First-principles data

r²SCAN+rVV10 predicts that a single Ir adatom on Mo(211) (remark: this method missed its lab check on metal adatoms; the program warned about an electronic state; the slab's magnetism may be an artefact) has an adsorption energy from the free atom (negative if bound) of -7.609 eV.
rev-vdW-DF2 gives a single Cr adatom on Si(111), with one H on each top Si atom (remark: the same calculation in r2SCAN+rVV10 missed its lab check on metal adatoms) an adsorption energy from the free atom (negative if bound) of -1.093 eV.
RPBE predicts that an individual Ru adatom on a one-atom-thick Ni overlayer lattice-matched to its Ru(0001) substrate (remark: the same calculation in r2SCAN+rVV10 missed its lab check on metal adatoms; the adatom is metastable, as it's lower once it enters or rearranges the surface; it's partly embedded in the top layer; the added element's arrangement is assumed) has an adsorption energy from the free atom (negative if bound) of -4.136 eV.
DFT-PBEsol predicts that Cu adatom (single) on Cu(111), top layer Cu_3Cr in composition (remark: the same calculation in r2SCAN+rVV10 missed its lab check on metal adatoms; the added element's arrangement is assumed) has an adsorption energy from the free atom (negative if bound) of -3.246 eV.